compound, space group, method, result
Y3CBi, Cmcm, r2SCAN, distance between the nearest yttrium and carbon atoms 2.51 Å; distance between the nearest yttrium and bismuth atoms 3.24 Å
K3Cu2NiBr9, "P-3m1, #164", r2SCAN+U+rVV10, distance between the nearest copper and bromine atoms 2.53 Å; distance between the nearest nickel and bromine atoms 2.53 Å; distance between the nearest potassium and bromine atoms 3.59 Å
Ta11Nb5, "Pm, #6", r2SCAN, minimum Nb–Nb interatomic distance 2.85 Å; distance between the nearest tantalum and niobium atoms 2.85 Å
Mn3Sn2Ge, P6/mmm, r2SCAN, distance between the nearest manganese and germanium atoms 2.60 Å; minimum Mn–Mn interatomic distance 2.60 Å; distance between the nearest manganese and tin atoms 2.75 Å
NiMn2O4, "Fdd2, #43", r2SCAN+U, distance between the nearest manganese and oxygen atoms 1.92 Å; distance between the nearest nickel and oxygen atoms 1.97 Å
CaSn4Te5, "Immm, #71", r2SCAN+rVV10, distance between the nearest calcium and tellurium atoms 3.17 Å; distance between the nearest tin and tellurium atoms 3.17 Å
Cd3IO6, "R-3, #148", r2SCAN, distance between the nearest iodine and oxygen atoms 1.90 Å; distance between the nearest cadmium and oxygen atoms 2.19 Å
Rb3Na2I3Cl2, "I4/mmm, #139", r2SCAN+rVV10, distance between the nearest sodium and chlorine atoms 2.68 Å; distance between the nearest rubidium and chlorine atoms 3.18 Å; distance between the nearest rubidium and iodine atoms 3.56 Å